formula  space group  theory  calculated band gap [eV]
adamite-type zinc hydroxyphosphate  -  HSE  5.16
lead copper indium sulfide (Pb$_{2}$CuIn$_{3}$S$_{7}$)  Cm  r²SCAN  0.70
LiBaBi intermetallic  Pnma  HSE06+D3  0.84
silver magnesium fluoride (AgMgF$_{3}$)  R$\bar{3}$c  HSE  4.29